Calculated properties

r2SCAN+rVV10 gives an unsupported 6-cation-layer (100) slab cleaved from ferroelectric o-ZrO2 (Pca21) (c-axis polarization, clean 1×2 cell, 1 substitutional Al on Zr and 1 substitutional F on O per 51 Å² cell, dopants in the second layer of cations) (remark: not checked against measurements) a shortest distance from Al to F of 1.86 Å and a mean change in the bond vectors far from the dopants of 0.01 Å.